## GeSiCSn (Cm), In substituting for Ge (site 1 of 3), 1 in 6
r2SCAN meta-GGA results
near-Fermi-level density of states (DOS, window half-width ≈ 0.4 eV): 0.101 states/eV per atom

## Nb8Ru3IrCo12 (R-3m)
DFT (PBEsol) results
enthalpy of formation: -0.2 eV per atom

## ScInSe2 (R3m), (11-20) surface, 7.6 Å film
r2SCAN+SOC results
calculated Eg^dir: 1.073 eV

## CoNiAgCu (Pmm2, orthorhombic), cadmium substituting for silver (Cd_Ag), 1 out of 8
r2SCAN meta-GGA results
energy of substitution: -0.4 eV